Q: What does HSE06 give for GeO6TeZn [P-31c]?
A: The theoretical minimum vertical gap between the valence and conduction bands is 2.26 eV, the bandgap calculated with spin–orbit coupling (SOC) is 2.26 eV, the D_calc is 6.69 g/cm³ and the energy above the convex hull of competing phases is 114 meV/atom.

As measured, Bi2Te3 (R-3m) has a band gap of 0.13 eV (trigonal).
Task: estimate the HSE06 result for rhombohedral Bi2Te3.
Answer: theoretical band gap Eg 0.9 eV

Task: estimate the r²SCAN result for C4HfNb3 [Pm-3m].
Answer: mean atomic volume 12 Å3/atom

Q: What does r2SCAN+rVV10 give for KMgSb [P63/mmc]?
A: The D_calc is 3.03 g/cm³, the energy above the convex hull of competing phases is 128 meV/atom and the atomization energy per atom is 2.46 eV/atom.

Task: estimate the r²SCAN result for RbBa23Sr8O32 [P4/mmm].
Answer: mean atomic volume 20 Å3/atom

Task: estimate the HSE06 result for Ce2InO2 [I4/mmm] (remark: the magnetic order is undecided).
Answer: net magnetization 0.0 μ_B/atom

Q: What does r²SCAN give for the (120) surface of CaMgZn [Amm2]?
A: The E_vac − EF is 3.1 eV.

Task: estimate the r2SCAN+rVV10 result for Cl18Cs2Nb6Pb [R-3].
Answer: net magnetization 0.0 μ_B/atom

Q: What does r²SCAN give for the (011) surface of MgO4Te [P21/c]?
A: The surface formation energy is 1.1 J/m2.

Task: estimate the the study of doping limits (r2SCAN+rVV10, against HSE06's band edges) result for Mg4Mo2O9 [P-3c1].
Answer: p-type doping limit relative to the valence band maximum 0.32 eV and E_CBM − E_pin for n-type doping 0.38 eV

Task: estimate the PBEsol result for Bi11CrF36 [C2].
Answer: mean atomic volume 13 Å3/atom

Q: What does r2SCAN+rVV10 give for Ca8Bi5As [I-4]?
A: The rigidity modulus is 18 GPa and the Young modulus is 47 GPa.

Q: What does HSE06 give for O3TaZn [P-1]?
A: The theoretical minimum vertical gap between the valence and conduction bands is 2.95 eV and the bandgap calculated with spin–orbit coupling (SOC) is 2.67 eV.

Q: What does r²SCAN give for Ba2WO5 [Pnma]?
A: The D_calc is 7.28 g/cm³, the energy above the convex hull of competing phases is -23 meV/atom and the atomization energy per atom is 6.23 eV/atom.

Q: What does r²SCAN give for Ac5GaTe4 [I4/m]?
A: The theoretical band gap Eg is 0.0 eV.

Task: estimate the r²SCAN result for Cu7P16Tl [P1].
Answer: ΔEf -0.1 eV/atom

Q: What does HSE06 with spin-orbit coupling give for GeTe4Ti [Cmc21]?
A: The theoretical band gap Eg is 0.6 eV.

Q: What does r²SCAN give for Aurivillius-phase Bi2O9SrTa2 [Cmc21]?
A: The ΔEf is -2.6 eV/atom.

Q: What does r²SCAN give for AgAu3Pd4 [I4/mmm]?
A: The ΔEf is -0.1 eV/atom.

Measurements on CCaO3 (phase not stated) find a formation enthalpy of -1207.1 kJ/mol (298 K, polymorph not named, listed separately from calcite).
Q: What does HSE06 give for CCaO3 [P-1]?
A: The ΔEf is -2.3 eV/atom.

Task: estimate the r²SCAN result for a dilute B solute in Ti2GaC MAX phase [P63/mmc].
Answer: C-site substitutional solution enthalpy of B -0.47 eV, E_sol(B_C) at the solubility limit 1.01 eV and volume change per B atom substituting for C 2.7 Å^3

Task: estimate the r²SCAN result for HfPd6Ta [P63/mmc].
Answer: bulk modulus B 211 GPa

Q: What does r²SCAN give for Mn4O13Sr7 [P21/c]?
A: The bulk modulus B is 94 GPa.

Q: What does QSGW give for MgSe3Zn2 [Cc]?
A: The QSGW direct band gap is 3.87 eV.